DFT results

Calculations on Mn5Te4 [I4/m, #87] with DFT-PBEsol yield a net magnetic moment μ of 1.0 μB/atom.